First-principles data

- Sr2CaPd6Pt3 (space group R-3m): r2SCAN meta-GGA computed electronic band gap 0.00 eV